Simulation summary

formula; space group; theory; result
ordered Ni2Cu2Al0.5In2.5; Amm2, orthorhombic; DFT-r2SCAN; average distance from In to its 14 nearest neighbors 2.863 Å
Sc8Au6InSn; C2/m; DFT-r2SCAN; "average distance from In to its 14 nearest neighbors 3.136 Å; average distance from Sn to its 14 nearest neighbors 3.233 Å"